{"formula": "C-type scandium oxide", "case": "argon interstitial defect", "xc": "DFT-r2SCAN", "QTAIM charge of the Ar atom with the defect in the 0 charge state [e]": -0.05, "QTAIM charge of the Ar atom with the defect in the -1 charge state [e]": -0.05}